{"formula": "a-InGaO (In:Ga = 1:5)", "case": "O atom (bonded to 1 In and 2 Ga; to 1 In and 3 Ga without the defect; 3.28 Å from the defect) at interstitial H (charge +1; as a hydroxyl; nearest metals Ga at 2.4 Å, Ga at 2.6 Å, Ga at 2.9 Å, Ga at 2.9 Å and In at 3.1 Å)", "xc": "r²SCAN", "remark": "such values missed their lab check; a learned potential made the glass; includes a lasting rearrangement of the glass", "¹⁷O C_Q [MHz]": 3.72, "EFG asymmetry parameter η": 0.68}
{"formula": "amorphous In-Ga-Zn-O (In:Ga:Zn = 3:2:1)", "case": "O atom (bonded to 1 In, 2 Ga and 1 Zn; 2.81 Å from the defect) at interstitial H (charge -1; as H on metal; nearest metals In at 1.8 Å, Zn at 2.1 Å, Ga at 2.7 Å, Zn at 3.1 Å and Ga at 3.5 Å)", "xc": "LAK on r2SCAN geometries", "remark": "such values missed their lab check; a learned potential made the glass; usually not the lowest form at this charge", "¹⁷O C_Q [MHz]": -2.88}
{"formula": "amorphous InGaZnO4 generated with a cooling rate of 3 K/ps", "case": "O atom (bonded to 2 Ga and 2 Zn at 1.88 to 2.09 Å), undefected host, quenched structure no. 6", "xc": "LAK on r2SCAN geometries", "remark": "such values missed their lab check; a learned potential made the glass", "¹⁷O C_Q [MHz]": 1.72}
{"formula": "a-GaZnO (Ga:Zn = 5:1)", "case": "O atom (bonded to 3 Ga; 2.80 Å from the defect) at interstitial H (charge -1; as a hydroxyl; nearest metals Ga at 2.4 Å, Ga at 2.5 Å, Ga at 2.5 Å, Ga at 2.7 Å and Ga at 2.9 Å)", "xc": "r²SCAN", "remark": "such values missed their lab check; a learned potential made the glass; metals trap two of the electrons; includes a lasting rearrangement of the glass", "¹⁷O C_Q [MHz]": 5.52, "EFG asymmetry parameter η": 0.39}